DyP [Fm$\bar{3}$m] / r2SCAN / cell volume per atom: 22.7 Å3/atom
ScGeSbO$_{6}$ [P4$_{2}$nm], magnesium dopant on a scandium site (MgSc) / DD-RSH-CAM (remark: further charges may be stable) / (0/-) charge transition level above the VBM: 1.70 eV / (0/-) charge transition level below the CBM: 3.41 eV
InV2O5 [Cmcm], (023) surface, ending in O over O, O, O, In and V2O / r2SCAN / surface energy γ: 0.84 J m⁻²
Sc$_{2}$Se$_{2}$S [C2/m], sulfur vacancy defect (VS) / r2SCAN with HSE06 band edges (remark: further charges may be stable) / (2+/+) charge transition level above the VBM: 1.48 eV / (2+/+) charge transition level below the CBM: 0.05 eV / (+/0) charge transition level above the VBM: 1.52 eV / (+/0) charge transition level below the CBM: 0.01 eV
Si$_{2}$N$_{2}$O [Cmc2$_{1}$], complex of an interstitial hydrogen atom and a nitrogen vacancy defect (H$_{i}$–Vac$_{N}$) / HSE06 (remark: v_N–H_i can rearrange into a lower defect; shallow levels aren't counted) / most positive stable charge state: 2 e / minimum stable defect charge q: -2 e
La2NiIrZn4 [Amm2], (100) surface, ending in half a plane of Zn over LaNi / r2SCAN / work function φ: 3.64 eV
Y$_{5}$Zr$_{3}$Ni$_{16}$As$_{12}$ (21$\bar{3}$0) surface [P$\bar{6}$2m], YAs-terminated, with YNi beneath / r2SCAN / work function φ: 3.58 eV
matlockite-type SrClF [P4/nmm], F vacancy, in the growth that favours it most / r2SCAN with HSE06 band edges / defect formation energy at the valence band maximum (q = +1): -4.95 eV / defect formation energy at the valence band maximum (q = 0): 0.40 eV / defect formation energy at the valence band maximum (q = -1): 7.30 eV